Calculated properties

Crystal	Symmetry	Theory	Remark	net magnetization [Bohr magnetons per atom]
tetragonal Ti$_{4}$MoCu	P4/mmm, No. 123	r2SCAN	the magnetic order is undecided	0.2
CsRbNa2H4	Cmc21	r2SCAN	-	0.0
monoclinic LiOH·3H$_{2}$O	P2$_{1}$/m, No. 11	r2SCAN+D4	-	0.0
rhombohedral NaLaNiRuO$_{6}$	R3, No. 146	r2SCAN+U	the magnetic order is undecided	0.0
triclinic Cr$_{2}$V$_{7}$O$_{10}$	P$\bar{1}$, No. 2	r2SCAN+U	-	0.0
Suzuki phase Na$_{6}$CdCl$_{8}$	-	r2SCAN	-	0.0
orthorhombic Lu(OH)F$_{2}$	Pnma, No. 62	PBE	-	0.0
monoclinic SrRh$_{2}$As$_{2}$	P2$_{1}$/c, No. 14	r2SCAN	-	0.0
Ce1 Fe2 Ni2 Si1	Cmmm	r2SCAN	-	0.0
L12 HfAl3	Pm-3m	r2SCAN	-	0.0
tetragonal Ti$_{2}$TaVC$_{4}$	I4/mmm, No. 139	r2SCAN	-	0.0
CsTlI2	Fm-3m	HSEsol	-	0.0
orthorhombic Y$_{3}$Ni$_{2}$Ge$_{3}$Si	Amm2, No. 38	r2SCAN	-	0.0
orthorhombic Li$_{2}$Hg$_{2}$O$_{3}$	Cmcm, No. 63	r2SCAN	-	0.0
rhombohedral Ag$_{2}$PSe$_{3}$	R$\bar{3}$, No. 148	r2SCAN+D4	-	0.0
cubic KNaMo$_{2}$O$_{6}$	Fm$\bar{3}$m, No. 225	PBE	-	0.0